PET-OMAD-S (machine-learned potential) gives As2SSc6Se3 (C2) a mean atomic volume of 19.3 Å³ per atom.